First-principles data

* orthorhombic PtPdGeSi [Pmn2_1, no. 31]: PET-MAD-S 1.6 (machine-learned potential) bulk modulus B0 146 GPa
* rhombohedral InAlO3 [R3c, no. 161]: MACE-MPA-0 (machine-learned potential) bulk modulus B0 167 GPa